Computed values

r2SCAN on HSE06 geometries predicts that the Zn–vacancy complex (Zn<sub>Ga</sub>–V<sub>P</sub>) in zinc-blende GaP in F-43m, #216 (charge +1, spin 1/2, about C3v symmetry, nucleus: P with 4 Ga at 2.36 Å, 5.79 Å from the atom with the most spin, mean of 6 alike) (remark: this charge is never the stable one; the isotropic part lacks core polarization) has an isotropic component of the phosphorus-31 hyperfine tensor of 17.1 MHz and an anisotropic part of the ³¹P hyperfine tensor, (A∥ − a<sub>iso</sub>)/2 of 1.47 MHz.
DD-PBE0 on HSE06 geometries predicts that the O–H complex (O<sub>P</sub>–H<sub>i</sub>) in zinc-blende InP in F-43m, #216 (charge +1, spin 1/2, about C3v symmetry, nucleus: P with 4 In at 2.54 to 2.56 Å, 3.98 Å from the atom with the most spin, mean of 3 alike) (remark: this charge is never the stable one; the isotropic part lacks core polarization) has an isotropic component of the phosphorus-31 hyperfine tensor of 52.7 MHz and an anisotropic part of the ³¹P hyperfine tensor, (A∥ − a<sub>iso</sub>)/2 of 17.7 MHz.